Formula; System; Method; Remark; Infrared intensity (per cell, field normal to the surface) [km/mol]
H-passivated Si(100)-2×1 surface made up of H–Si–Si–H dimers; "band of the antisymmetric C-H stretch of CH3 bonded to N (the lower in wavenumber of 2 such; 5 modes per cell) at the reacting site after the step Si-H* + HfCp(NMe2)3 → Si-Hf(C5H5)(NMe2)2* + HNMe2, A_cell = 1.2 nm²"; r²SCAN+rVV10; "not checked against measurements; this method's intensities are noisy on Si and Ge, and weak ones by twofold or more; the product may have lower forms"; 38
(101) surface of α-cristobalite SiO2 with 4.9 Q³ silanols/nm²; "band of the Mo-O stretch of O bonded to Mo and Si (mixed with the Si-O stretch of O bonded to Mo and Si; one mode per cell) at the reacting site before the step O-MoCl4* + H2O → O-MoCl3(OH)* + HCl (earlier: MoCl5 binds at O-H and loses Cl as HCl), A_cell = 1.6 nm²"; rev-vdW-DF2; not checked against measurements; 480